Simulation summary

PBEsol predicts that InGaPAs in R3m (+1.2% biaxial strain in the (0001) plane) has a strain-induced change in total energy of 2.599 meV per atom and a ⟨σ_∥⟩ (tension positive) of 1.546 GPa.

PBE predicts that rhombohedral Cd4SSeTe2 in R3m, No. 160 (biaxially strained by +4.5% in the (0001) plane) has a strain-induced change in total energy of 25.90 meV per atom and a ⟨σ_∥⟩ (tension positive) of 2.858 GPa.

MACE-MPA-0 (machine-learned potential) predicts that tetragonal Cu3Ag3Sn2 in P4mm, No. 99 (biaxially strained by -4.5% in the (001) plane) has a strain-induced change in total energy of 9.488 meV per atom and a ⟨σ_∥⟩ (tension positive) of -1.628 GPa.

PET-MAD-S 1.6 (machine-learned potential) predicts that Cd4SSe2Te in Cm (-2% uniaxial strain along [010]) has a strain-induced change in total energy of 1.603 meV per atom and a stress along the uniaxial loading direction (positive for tension) of -0.871 GPa.

PBE gives orthorhombic Sn3Ge5C2 in Imm2, No. 44 (biaxially strained by -1.5% in the (001) plane) a strain-induced change in total energy of 3.827 meV per atom and a ⟨σ_∥⟩ (tension positive) of -1.814 GPa.

Vashishta (force field) predicts that indium monophosphide (+1% axial strain in the [111] direction) has a strain-induced change in total energy of 0.752 meV per atom and a stress along the uniaxial loading direction (positive for tension) of 0.961 GPa.

PET-OMat-S (machine-learned potential) gives Fe2PtPdNi8 in P2/m (+2% biaxial strain in the (001) plane) a strain-induced change in total energy of 9.374 meV per atom and a ⟨σ_∥⟩ (tension positive) of 6.283 GPa.

PET-OMAD-S (machine-learned potential) gives delafossite copper tantalum nitride in R-3m, No. 166 (+1.6% (10-10) biaxial strain, out-of-plane dimension fixed) a strain-induced change in total energy of 10.28 meV per atom and a ⟨σ_∥⟩ (tension positive) of 8.091 GPa.

revPBE predicts that monoclinic Ta5Nb in P2/m, No. 10 (+2.4% axial strain in the [001] direction) (remark: doubtful: it includes the strain energy of another functional's geometry) has a strain-induced change in total energy of -2.452 meV per atom.

PET-OMAD-S (machine-learned potential) gives orthorhombic Sr2SnS4 in Ama2, No. 40 (+2% strain along [100], no Poisson relaxation) a strain-induced change in total energy of 1.619 meV per atom and a stress along the uniaxial loading direction (positive for tension) of 0.962 GPa.

PET-MAD-S 1.6+D3(BJ) (machine-learned potential) gives trigonal WMo3S7Se in P3m1, No. 156 (-4.5% strain along [1-100], no Poisson relaxation) a strain-induced change in total energy of 27.00 meV per atom and a stress along the uniaxial loading direction (positive for tension) of -11.12 GPa.

SevenNet-l3i5 (machine-learned potential) predicts that monoclinic Ti3VO8 in C2/m, No. 12 (+3.6% shear, axes [010] and [100]) has a strain-induced change in total energy of 3.773 meV per atom and a shearing stress (τ) of 3.170 GPa.

r2SCAN gives Ruddlesden-Popper Sr2ZrO4 in I4/mmm (+1% uniaxial strain along [110], other dimensions held) a strain-induced change in total energy of 0.869 meV per atom and a stress along the uniaxial loading direction (positive for tension) of 2.074 GPa.

PET-OMAD-S (machine-learned potential) predicts that rhombohedral HgZnSn2O6 in R3, No. 146 (biaxially strained by -1.2% in the (0001) plane) has a strain-induced change in total energy of 3.472 meV per atom and a ⟨σ_∥⟩ (tension positive) of -3.825 GPa.

modified Tersoff (force field) predicts that hexagonal diamond elemental silicon (-1.2% axial strain in the [1-100] direction) has a strain-induced change in total energy of 1.562 meV per atom and a stress along the uniaxial loading direction (positive for tension) of -2.070 GPa.

PBE gives 4H-carborundum in P6_3mc, No. 186 (+3.6% shear, axes [11-20] and [1-100]) a strain-induced change in total energy of 8.265 meV per atom and a shearing stress (τ) of 7.017 GPa.